First-principles data

According to transition-state theory on PBE0-D3(BJ), the gas-phase reaction NiCl2 + SiH4 → NiHCl + SiH3Cl (remark: not checked against measurements; the saddle lies below the separated products; oxidative addition wasn't searched) has a log10(k_obs/s⁻¹) under pseudo-first-order conditions, 100 Pa co-reactant, 200 °C of -0.7, a log10(k_obs/s⁻¹) under pseudo-first-order conditions, 100 Pa co-reactant, 300 °C of 0.2 and a log10(k_obs/s⁻¹) under pseudo-first-order conditions, 100 Pa co-reactant, 400 °C of 0.9.